{"compound": "LaYBiSc3O9", "space_group": "Cm, no. 8", "method": "DFT (r2SCAN)", "mean atomic volume [Å3/atom]": 13.3}
{"compound": "NbNi2Cu", "space_group": "Pmmn, no. 59", "method": "PET-OMat-S (machine-learned potential)", "mean atomic volume [Å3/atom]": 12.7}